Calculated properties

According to r2SCAN+rVV10//rev-vdW-DF2, the reaction NH3* + O* → NH2* + OH* on Ir(111) precovered with 9.7 O per nm² (1.03 nm² cell) (remark: not checked against measurements; the layer rearranges into a higher form than its reference, and a lower one may exist; the search may have missed a lower arrangement of the layer) has a reaction energy (each species adsorbed separately) of 0.72 eV.